Calculated properties

* RuNi<sub>2</sub>Si<sub>6</sub> (#164), strained +3% in shear between [11-20] and [1-100]: DFT-PBE mean nearest-neighbour distance 2.365 Å, shortest bond length from Si to its first coordination sphere 2.338 Å, distance from silicon to the furthest atom in its first coordination sphere 2.951 Å
* Nb<sub>2</sub>CGe (#194), using the Nb<sub>2</sub>CIn cell parameters: DFT-r2SCAN mean nearest-neighbour distance 2.413 Å, mean distance d<sub>avg</sub> of the 12 nearest atoms from the Ge site 3.091 Å
* FeBr<sub>2</sub> (iron dibromide), sheet: DFT-PBE mean nearest-neighbour distance 2.627 Å, separation of the outermost nuclei along the surface normal 2.998 Å, a 3.736 Å, mean distance d<sub>avg</sub> of the 3 nearest atoms from the Br site 2.627 Å
* HfCrO<sub>5</sub> (#6), using the HfMoO<sub>5</sub> cell parameters: DFT-PBE (remark: doubtful) mean nearest-neighbour distance 1.834 Å, mean distance d<sub>avg</sub> of the 6 nearest atoms from the Cr site 1.914 Å
* ZnGeO2 (P4/nmm), on the lattice of SnGeO2: rev-vdW-DF2 mean nearest-neighbour distance 2.013 Å, mean distance d<sub>avg</sub> of the 4 nearest atoms from the Zn site 1.976 Å
* Li<sub>5</sub>ScN<sub>2</sub>Te (#123), using the Li<sub>5</sub>GaN<sub>2</sub>Te cell parameters: DFT (LDA) mean nearest-neighbour distance 2.058 Å, mean distance d<sub>avg</sub> of the 2 nearest atoms from the Sc site 1.969 Å
* GeSn<sub>3</sub>O<sub>4</sub> (#99), using the CdSn<sub>3</sub>O<sub>4</sub> cell parameters: rev-vdW-DF2 mean nearest-neighbour distance 2.230 Å, mean distance d<sub>avg</sub> of the 4 nearest atoms from the Ge site 2.168 Å
* Cs<sub>4</sub>SnO<sub>4</sub> (#2), using the Rb<sub>4</sub>SnO<sub>4</sub> cell parameters: DFT-PBE mean nearest-neighbour distance 2.371 Å, average first-shell bond length around the Cs site 2.991 Å
* ZrNiSi<sub>2</sub> (#123), using the TiNiSi<sub>2</sub> cell parameters: DFT-PBEsol mean nearest-neighbour distance 2.575 Å, mean distance d<sub>avg</sub> of the 12 nearest atoms from the Zr site 2.607 Å
* CaF<sub>2</sub> (calcium difluoride) (#136), (001) in-plane biaxial strain of +3.6%, no out-of-plane cell relaxation: DFT-PBE mean nearest-neighbour distance 2.322 Å, shortest bond length from Ca to its first coordination sphere 2.322 Å, distance from calcium to the furthest atom in its first coordination sphere 2.359 Å
* PtPd<sub>2</sub>NiSi<sub>4</sub> (#6), (100) in-plane biaxial strain of +2.4%, no out-of-plane cell relaxation: DFT-PBE mean nearest-neighbour distance 2.422 Å, shortest bond length from Pt to its first coordination sphere 2.499 Å, distance from platinum to the furthest atom in its first coordination sphere 3.004 Å
* Sn<sub>7</sub>SiC<sub>8</sub> (#156), using the Ge<sub>7</sub>SiC<sub>8</sub> cell parameters: rev-vdW-DF2 mean nearest-neighbour distance 1.963 Å, average first-shell bond length around the Sn site 2.063 Å
* AgBiCl<sub>4</sub>, sheet, using the NaBiCl<sub>4</sub> cell parameters: DFT-PBEsol mean nearest-neighbour distance 2.698 Å, separation of the outermost nuclei along the surface normal 3.162 Å, mean distance d<sub>avg</sub> of the 6 nearest atoms from the Ag site 2.793 Å
* W3MoSe5Te3 (P3m1), +4.5% shear strain between [11-20] and [0001]: rev-vdW-DF2 mean nearest-neighbour distance 2.608 Å, shortest bond length from W to its first coordination sphere 2.560 Å, distance from tungsten to the furthest atom in its first coordination sphere 2.718 Å
* NaAgB<sub>2</sub>S<sub>4</sub> (#97), using the NaAgB<sub>2</sub>Se<sub>4</sub> cell parameters: DFT-PBEsol mean nearest-neighbour distance 2.183 Å, mean distance d<sub>avg</sub> of the 2 nearest atoms from the S site 1.980 Å
* Sb<sub>4</sub>S<sub>3</sub>Se<sub>3</sub> (#6), +1% [010] uniaxial strain, lateral dimensions fixed: r2SCAN+D3(BJ) mean nearest-neighbour distance 2.571 Å, shortest bond length from S to its first coordination sphere 2.459 Å, distance from sulfur to the furthest atom in its first coordination sphere 2.704 Å